crystal & space group & system & functional & remark & result \\
\hline
NH2 adsorbed on amorphous Si3N4 with 4.3 NH2 and 4.3 NH per nm² & - & not dissociated, surface concentration 0.86E14 cm-2 & ωB97M-V//r2SCAN+rVV10 & not checked against measurements; one small patch, and a learned potential made the glass; the surface is metastable, as it has a lower form; a bond of the surface opens & adsorption energy (negative if bound) -1.55 eV \\
amorphous InGaZnO$_{4}$ quenched at 270 K/ps & - & Zn atom (bonded to 5 O at 1.94 to 2.19 Å), defect-free, melt-quenched sample 8 & LAK on r2SCAN geometries & such values missed their lab check; a learned potential made the glass & quadrupole coupling C_Q of ⁶⁷Zn -23.4 MHz \\
an isolated pair of neutral Se and Au atoms & - & lowest electronic state found, relative to the separate atoms & scalar-relativistic r2SCAN & not checked against measurements & interaction energy (1.4 Å apart) 31.62 eV; interaction energy (1.5 Å apart) 18.66 eV; interaction energy (1.6 Å apart) 10.32 eV; interaction energy (1.8 Å apart) 1.599 eV; interaction energy (2 Å apart) -1.702 eV; interaction energy (2.2 Å apart) -2.660 eV \\
bare hexagonal La2O3(0001) & - & N atom (in C2H6N; bonded to 2 C, and to 2 La of the surface) of the adsorbed product of the step SiMe3(NMe2) → SiMe3* + NMe2*, coverage 0.83 per nm² & r2SCAN ΔSCF on r2SCAN+rVV10 geometries & not checked against measurements; the product may have lower forms & initial-state part of the N 1s shift (relative to N bonded to 2 C and Si in gaseous SiMe3(NMe2)) -0.48 eV \\
the gas-phase abstraction Nb((CH3)3CN)(N(CH3)2)3 + H → Nb((CH3)3CN)(CH3NCH2)(N(CH3)2)2 + H2 & - & - & transition-state theory with Eckart tunneling on r2SCAN-D4//ωB97X-D3(BJ) & not checked against measurements & log10 of the rate constant in cm³ molecule⁻¹ s⁻¹ (100 °C, high-pressure limit) -8.8; log10 of the rate constant in cm³ molecule⁻¹ s⁻¹ (200 °C, high-pressure limit) -8.8; log10 of the rate constant in cm³ molecule⁻¹ s⁻¹ (300 °C, high-pressure limit) -9.0; log10 of the rate constant in cm³ molecule⁻¹ s⁻¹ (400 °C, high-pressure limit) -9.1 \\
Co & Fm-3m & F migration by the interstitial mechanism, ferromagnetic, at the highest saddle for diffusion in three dimensions, F next to 7 Co & RPBE & - & vibrational energy ħω of F in the fixed host (lower of two modes across the path) 52 meV; vibrational energy ħω of F in the fixed host (higher of two modes across the path) 52 meV \\
SiClI$_{3}$(ads) on CoSi(100) with Co/Si termination & - & - & rev-vdW-DF2 & this method missed its lab check; an adsorbate has partly split & adsorption energy (negative if bound) -2.91 eV; formation energy (against HCl(g), SiH4(g), HI(g) and H2(g)) -5.67 eV \\
TiSi$_{2}$(001) (Strukturbericht C54, clean surface) & - & C atom (bonded to H and 2 C; one of 2 alike) of intact adsorbed MgCp2, adsorption density 0.64 nm⁻² & r2SCAN ΔSCF on r2SCAN+rVV10 geometries & its lab check passed, but had no case like this; the thin slab distorts; the surface is metastable, as it has a lower form; partly dissociated, with a bond stretched by over 18% & core-level C 1s binding energy (from the Fermi level, calibrated to one measured line) 284.30 eV \\
polar Pca2₁ Hf$_{0.5}$Zr$_{0.5}$O$_{2}$ with cation-site Al and anion-site F fractions of 12.5% and 6.25% respectively & - & fully relaxed, one Hf$_{14}$Zr$_{14}$Al$_{4}$O$_{60}$F$_{4}$ SQS, uniform switching through the tetragonal P4_2/nmc structure & LDA & not checked against measurements; a more distorted form of the stress-free polar phase is lower; the tetragonal structure is distorted & switching barrier 52.9 meV per formula unit; energy of the reversed state relative to the start, with the dopants left in place 31.2 meV per formula unit; spontaneous polarization (half the charge switched along c) 41.7 μC/cm² \\
amorphous In-Zn oxide (In:Zn = 1:1) & - & In atom (bonded to 5 O; 3.09 Å from the defect) at an O vacancy holding one H (charge +1; as H on metal; the missing O was bonded to 1 In and 3 Zn; nearest metals Zn at 1.9 Å, Zn at 2.0 Å, Zn at 2.1 Å, Zn at 2.7 Å and In at 3.0 Å) & LAK on r2SCAN geometries & such values missed their lab check, which had only other elements; a learned potential made the glass; includes a lasting rearrangement of the glass; the sign means little, as η is near 1 & quadrupole coupling C_Q of ¹¹⁵In 202 MHz \\
ML MoS$_{2}$ & - & one impact of a neutral 25 eV Ar atom, incident along the normal, aimed at a point 0.1 Å from the highest Mo atom, on a line that passes 1.77 Å from S at the top and 1.80 Å from S at the top, slab at 0 K & r2SCAN molecular dynamics & not checked against measurements; one trajectory, not a mean & number of the slab's bonds left broken 0.00 \\
Σ19 [$\bar{1}$11](532) symmetric tilt boundary in face-centred cubic Cu & - & - & PBEsol & not checked against measurements & work of separation 2.90 J/m² \\
one Fe atom on free-standing monolayer 1H-MoS2 with two neighbouring S vacancies in the upper face & - & - & RPBE on r2SCAN+rVV10 geometries & the same calculation in r2SCAN+rVV10 missed its lab check & binding energy (at its deepest site, against the free atom, positive if bound) 3.34 eV; energy relative to the free atom (at the transition state for passing through) -0.46 eV; energy relative to an adatom on the pristine sheet (at its deepest site) -1.77 eV; energy relative to an adatom on the pristine sheet (at the transition state for passing through) 1.11 eV \\
SiO$_{2}$/Si$_{0.75}$Ge$_{0.25}$(001) interface with the Si$_{0.75}$Ge$_{0.25}$ strained to Si & - & Si dangling bond (backed by two Si and one Ge, a model of the Pb1 centre) near the interface, 1.0 Å into the Si0.75Ge0.25 from interface 1, total charge 0, reaction: Si• + H2O → Si-OH + H & HISS & one path at one site in one model; the released atom ends up bonded, not free; not checked against measurements & energy of the initial state relative to the neutral dangling bond alone and H2O in the gas -0.15 eV; energy of the transition state relative to the neutral dangling bond alone and H2O in the gas 1.95 eV; energy of the final state relative to the neutral dangling bond alone and H2O in the gas -0.16 eV \\
rutile (TiO$_{2}$) & - & substitutional Ba impurity at the Ti site, under the most favourable growth conditions for the dopant, Δμ_Ba = -6.29 eV and Δμ_Ti = -7.76 eV relative to the elemental phases & r2SCAN with HSE06 band edges & not converged with the cell's size; not checked against measurements & formation energy with Fermi level at valence band top (charge 0) 6.60 eV; formation energy with Fermi level at valence band top (charge -2) 8.94 eV; formation energy with Fermi level in mid gap 5.56 eV \\
the reaction AlI2* + NiCl2* → AlClI2* + NiCl* on Al/Ni-terminated NiAl(110) & - & - & rev-vdW-DF2 & further bonds break past the saddle & Ni-Cl distance in the transition state (breaking bond) 2.39 Å; Al-Cl distance in the transition state (forming bond) 3.17 Å; magnitude of the transition state's imaginary frequency (rigid slab) 27 cm-1; net Bader charge on the adsorbate in the transition state -1.00 e; zero-point correction to the forward barrier -0.02 eV \\
LaF$_{3}$(0001) & - & reaction La* + 3 F* + 2 CO(g) → La vacancy + LaF3(CO)2(g) at a top La atom (originally bonded to 9 F), periodic surface cell, 1.33 nm² in area & RPBE//r2SCAN+rVV10 & not checked against measurements & overall reaction energy per atom removed 2.67 eV \\
SiMe2(NMe2)2 adsorbed on diamond(100)-(2×1), with one H on each dimer atom & - & not dissociated, surface concentration 0.99E14 cm-2 & ωB97M-V//r2SCAN+rVV10 & not checked against measurements & adsorption energy (negative if bound) -0.64 eV \\
unsupported 8-cation-layer slab model of the (111) surface of cubic fluorite CeO$_{2}$ (Fm-3m) & - & uncovered surfaces & r2SCAN on r2SCAN+rVV10 geometries & not checked against measurements & surface energy (mean of both faces) 0.84 J/m²; energy relative to the bulk cubic (fluorite, Fm-3m) phase 167.4 meV per cation; magnitude of the difference between its faces' vacuum levels 0.00 eV \\
bare tungsten(110) & - & MoO2Cl2 adsorbed on a full inhibitor layer of 3-hexyne (bound by hexyne → C6H9* + ½ H2; 3.4 per nm²), 1.48 nm² of surface per supercell & transition-state theory on r2SCAN+rVV10 & not checked against measurements; with estimated vibrations & Arrhenius activation energy of molecular desorption (400 °C) 0.47 eV; log10 of the prefactor of molecular desorption in s⁻¹ (400 °C) 16.4; log10 of the rate constant of molecular desorption in s⁻¹ (250 °C) 11.9; log10 of the rate constant of molecular desorption in s⁻¹ (400 °C) 12.9 \\
amorphous In-Ga-Zn-O (In:Ga:Zn = 5:1:3) & - & In atom (neighbours O at 2.06, 2.11, 2.13, 2.14 and 2.33 Å; nearest metal In at 3.16 Å; 5.13 Å from the defect) at an O vacancy (charge +1; the missing O was bonded to 1 Ga and 2 Zn; nearest metals Ga at 1.8 Å, Zn at 2.0 Å, Zn at 2.2 Å, In at 2.9 Å and Ga at 3.4 Å) & HSE06 on r2SCAN geometries & a learned potential made the glass; this form is never the stable one in HSE06 & net s spin on the atom (in its PAW sphere) 0.002 electrons; net p spin on the atom (in its PAW sphere) 0.001 electrons; net d spin on the atom (in its PAW sphere) 0.001 electrons \\
cleavage of the PH–O bond in gas-phase P(O)H & - & - & ωB97M-V//ωB97X-D3(BJ) & not checked against measurements & bond dissociation energy at 0 K 5.94 eV \\
amorphous In-Ga-Zn-O (In:Ga:Zn = 2:1:2) & - & Zn atom (bonded to 5 O at 1.87 to 2.28 Å), defect-free, melt-quenched sample 1 & LAK on r2SCAN geometries & such values missed their lab check; a learned potential made the glass & quadrupole coupling C_Q of ⁶⁷Zn -24.7 MHz \\
amorphous Al2O3 with 7.2 OH per nm² & - & reaction Mo(CO)6 → Mo(CO)5* + CO at a full inhibitor layer of CF3COOH (bound by CF3COOH + OH* → C2O2F3* + H2O; 3.6 per nm²), less one molecule per cell,, 1.11 nm² cell, gas at 10 Pa & transition-state theory on r2SCAN+rVV10 & not checked against measurements; one patch of a glass that a learned potential made; the slab has a lower form; with estimated vibrations & log10 of the net rate per site in s⁻¹, ignoring competing reactions (150 °C) -8.4; log10 of the net rate per site in s⁻¹, ignoring competing reactions (250 °C) -6.7; log10 of the net rate per site in s⁻¹, ignoring competing reactions (350 °C) -5.5 \\
bare ($\bar{1}$11) surface of monoclinic HfO$_{2}$ & - & surface Hf atom (bonded to 6 O, and to F of the adsorbate; 1.1 Å below the adsorbate-free surface's top heavy atom) beside intact adsorbed CF4, adsorption density 0.76 nm⁻² & PBEsol ΔSCF on r2SCAN+rVV10 geometries & its lab check passed, but had no case like this; its calibration, in a metal, may not carry over; less sure for a transition metal in a compound & core-level Hf 4f7/2 binding energy (from the vacuum level of the adsorbate-free surface, calibrated to one measured line) 21.53 eV \\
*CH$_{3}$CH(CH$_{3}$)NCHCNC(CH$_{3}$)CH$_{3}$ → *CH$_{3}$CH(CH$_{3}$)NCHCNC(CH$_{2}$)CH$_{3}$ + *H over Ni(111) & - & - & harmonic transition-state theory on optB88-vdW//rev-vdW-DF2 & the same calculation in rev-vdW-DF2 missed its lab check on barriers & log10 of the forward rate constant in s⁻¹ (200 °C) 3.8; log10 of the forward rate constant in s⁻¹ (300 °C) 5.2; log10 of the forward rate constant in s⁻¹ (400 °C) 6.2; log10 of the backward rate constant in s⁻¹ (300 °C, per site at unit coverages) 6.8 \\
gas-phase oxidative addition RhCp + H2 → RhH2Cp & - & - & ωB97M-V on a saddle from the learned potential OrbMol-v2 & not checked against measurements; DFT didn't confirm this saddle & transition-state electronic energy relative to the separated reactants (triplet path, step 1 of 2) -3.0 kJ/mol; transition-state electronic energy relative to the separated reactants (triplet path, step 2 of 2) -41.9 kJ/mol \\
wurtzite BeO & P6$_{3}$mc & oxygen–beryllium divacancy ($\mathrm{V_{O}}$–$\mathrm{V_{Be}}$), lowest formation energy configuration for each q & HSE06 & not checked against measurements & transition level above valence band (0/-1) 5.49 eV; pressure coefficient of the transition level's height above the valence band (0/-1) -14 meV/GPa; pressure coefficient of the transition level's depth below the conduction band (0/-1) 64 meV/GPa \\
OH-terminated amorphous SiO$_{2}$ (4.1 OH nm⁻²) & - & C atom (in C8H26N4Zr; bonded to 3 H and N; one of 8 alike) of reacted Zr(NMe2)4 (turned into C8H26N4Zr (with H2 from the slab, on O)), adsorption density 0.69 nm⁻² & r2SCAN ΔSCF on r2SCAN+rVV10 geometries & not checked against measurements; one small patch, and a learned potential made the glass; the surface is metastable, as it has a lower form; other products may be lower & core-level C 1s binding-energy shift (relative to C bonded to 3 H and N in gaseous Zr(NMe2)4) 0.42 eV; initial-state part of the C 1s shift (relative to C bonded to 3 H and N in gaseous Zr(NMe2)4) 1.00 eV; final-state (screening) part of the C 1s shift (relative to C bonded to 3 H and N in gaseous Zr(NMe2)4) -0.58 eV \\
gas-phase reaction Hf(NEtMe)4 → Hf(NEtMe)3 + NEtMe & - & - & PBE0-D3(BJ) & not checked against measurements & bond dissociation enthalpy at 298 K 376.6 kJ/mol; reaction entropy at 298 K and 1 bar 206 J/(mol K) \\
gas-phase dissociative electron attachment e⁻ + InCl2(NEtMe) → InCl(NEtMe) + Cl⁻ & - & - & ωB97M-V//ωB97X-D3(BJ) & not checked against measurements & thermochemical threshold energy at 0 K 0.16 eV \\
amorphous Al2O3 on amorphous InGaZn4O7 & - & Zn atom (bonded to 1 H at 1.80 Å and 3 O at 1.90 to 2.15 Å; bonded to the added H; 0.1 Å into the amorphous InGaZn4O7 from the interface) at an O vacancy with added 2 H (charge +2; 0.1 Å into the amorphous Al2O3 from the interface) in a stack & HSE06 & one small model of the interface; includes a wider rearrangement of the stack; atoms move off their sites & intrinsic-atomic-orbital (IAO) charge of Zn (ground state) 1.49 e \\